Calculated properties

formula	case	theory	remark	shortest Mg-Ru distance from the solute [Å]	shortest Mg-Si distance from the solute [Å]	Bader charge of the Mg solute [e]	Voronoi volume of the Mg solute [Å³]
Mg substituting for Co at the coincidence interface of Si-terminated CoSi2(111) with Ru(0001)	most stable site, 1 solute atom per 0.86 nm² of interface area, commensurate at 7:13 surface cells, rotation 5.2°, ε(Ru) = 2% and 2%	r²SCAN	an idealized interface, with no sites tried inside the Ru	2.70	2.72	1.58	16.5